{"formula": "Tl₅Ca₃", "sg": "No. 63", "case": "at the r2SCAN equilibrium geometry, lattice constants ordered b < a < c", "xc": "HSE06 + Boltzmann transport with a constant mean free path", "remark": "the same calculation in r2SCAN missed its lab check", "apparent carrier density from the size of the mean Hall coefficient at 295 K [×10²² cm⁻³]": 4.46, "Hall mobility at 295 K per nm of mean free path [cm²/(V s)]": 0.542}
{"formula": "gaseous ZrCl(NMe2)2", "case": "name: chlorobis(dimethylamido)zirconium", "xc": "PBE0-D3(BJ)//ωB97X-D3(BJ)", "remark": "not checked against measurements", "vertical ionization energy [eV]": 5.98, "adiabatic ionization energy [eV]": 5.91, "vertical electron affinity [eV]": 0.21, "adiabatic electron affinity [eV]": 0.28, "anion vertical detachment energy [eV]": 0.37}
{"formula": "monoclinic ZrO₂(-111) with a bridging hydroxyl coverage of 4.5 OH/nm²", "case": "reaction O-H* + Hf(NEtMe)4 → O-Hf(NEtMe)3* + HNEtMe (first ligand exchange), 1.33 nm² slab cell", "xc": "r2SCAN+rVV10", "remark": "not checked against measurements", "adsorption energy before reaction (negative if bound) [eV]": -2.21, "reaction energy (from the separated reactants to the separated products) [eV]": -2.40, "reaction energy (from the separated reactants to the separated products, at the best site found) [eV]": -3.13, "reaction energy (from the separated reactants to the adsorbed products, before desorption) [eV]": -2.92, "desorption energy of the gaseous product [eV]": 0.52}
{"formula": "diamond cubic Si", "sg": "Fd-3m", "case": "Sn on Si's site next to interstitial Si, charge +2, C2v symmetry, atom: the defect's Si, with 9 Si and 1 Sn as neighbours", "xc": "HSE06 at r2SCAN's lattice", "single-atom (Einstein) wavenumber (stiffest axis, with all other atoms held, 64-site cell, one k-point) [cm-1]": 252}
{"formula": "amorphous InGaZnO₄ generated with a cooling rate of 3 K/ps", "case": "H atom (of a hydroxyl; nearest O at 0.975 and 1.89 Å; its O has In at 2.18 Å (which has 5 O), In at 2.26 Å (4 O)) at interstitial H (charge -1; as a hydroxyl; nearest metals Ga at 2.4 Å, In at 2.5 Å, Zn at 2.6 Å, In at 2.6 Å and Ga at 3.5 Å)", "xc": "r2SCAN", "remark": "such values missed their lab check, which had only other elements; a learned potential made the glass; metals trap two of the electrons, and in HSE06 such forms are almost never as stable as charge +1; includes a lasting rearrangement of the glass", "quadrupole coupling C_Q of ²H [MHz]": 0.261, "field-gradient asymmetry η": 0.09}
{"formula": "adatom of Au on free-standing monolayer WS2 (2H) under 2% biaxial compression", "xc": "dielectric-dependent range-separated hybrid r2SCAN", "most stable charge with Fermi level in mid gap [e]": 0.00, "highest stable charge [e]": 1, "lowest stable charge [e]": -1}
{"formula": "Co at the Rh(111)/TiN(111) coincidence interface with N-terminated TiN", "case": "solute coverage 1 atom per 1.00 nm², 16:13 coincidence cell, 13.9° rotation, TiN strained -0.4% and -0.4%", "xc": "r2SCAN", "remark": "this method missed its lab check; an idealized interface, with no sites tried inside the TiN; the host has moments that may be an artifact", "Rice-Wang change in the work of separation per solute atom (negative if embrittling) (solute on the Rh fracture surface) [eV]": 0.17, "change in the work of separation per area (solute on the Rh fracture surface) [J/m²]": 0.03}
{"formula": "ferroelectric orthorhombic HfO₂", "case": "vacancy-mediated sulfur diffusion on the oxygen sublattice, path: the lowest for long-range travel along one line, charge +2", "xc": "r2SCAN", "remark": "a rival form or path lies close; not checked against measurements", "migration barrier at a hydrostatic volume change of -1.5% [eV]": 1.747, "migration barrier at a hydrostatic volume change of +1.5% [eV]": 1.536, "migration barrier at -2% biaxial strain in the (001) plane [eV]": 1.997, "migration barrier at -1% strain under uniaxial stress along [100] [eV]": 1.735, "migration barrier at +1% strain under uniaxial stress along [100] [eV]": 1.549}
{"formula": "Mg and Si co-doped wurtzite AlN (8.33% and 8.33% of cation sites, respectively)", "case": "(0001) film, -2% biaxial strain, one Al₄₀Mg₄Si₄N₄₈ SQS", "xc": "r2SCAN", "remark": "the same calculation in r2SCAN+rVV10 missed its lab check", "optical permittivity perpendicular to c": 4.15, "optical permittivity along c": 4.40}
{"formula": "Si₀.₅Ge₀.₅(100)-(2×1) with one H per dimer atom", "case": "etch step (*Si)2GeF2 + HF(g) → (*Si)GeF3 + *SiH (HF breaking the Ge-Si back bond; once the site has reacted with 1 HF), four-coordinate germanium site, initial bond distances 1.74 and 1.76 Å to fluorine, 2.39 and 2.39 Å to silicon, 1.22 nm² cell", "xc": "HSE06-D3(BJ)//r2SCAN+rVV10", "remark": "r2SCAN+rVV10 missed its lab check on barriers; one random arrangement of the alloy", "activation barrier (from the adsorbed state) [eV]": 2.09, "transition-state energy (relative to the separated reactants) [eV]": 1.70, "reverse barrier [eV]": 1.82}
{"formula": "gas-phase ion-pair formation e⁻ + Rh(allyl)(CO)3 → Rh(allyl)(CO)2⁻ + CO⁺ + e⁻", "xc": "B2GP-PLYP-D3(BJ)//ωB97X-D3(BJ)", "remark": "not checked against measurements", "thermochemical threshold energy at 0 K [eV]": 14.19}
{"formula": "methylated amorphous SiO₂ with 2.8 × 10¹⁴ Si-CH₃/cm² and 1.4 × 10¹⁴ OH/cm² (SiOCH model)", "case": "reaction O-H* + Ru(cymene)(chd) → O-Ru(chd)(cymene·H)* (Ru(cymene)(chd) = (1,3-cyclohexadiene)(p-cymene)ruthenium) at a full inhibitor layer of bis(dimethylamino)dimethylsilane (bound by SiMe2(NMe2)2 + H* → SiC4H12N* + C2H7N; 0.7 per nm²), lateral cell area: 1.45 nm²", "xc": "ωB97M-V//r2SCAN+rVV10", "remark": "not checked against measurements; an unconfirmed saddle; one patch of a glass that a learned potential made; the slab may have a lower form", "transition-state energy (relative to the separated reactants) [eV]": 1.25, "activation barrier (from the adsorbed state) [eV]": 2.23, "shift of the transition-state energy by the inhibitor (inhibited less uninhibited surface, each at its best site) [eV]": 0.21}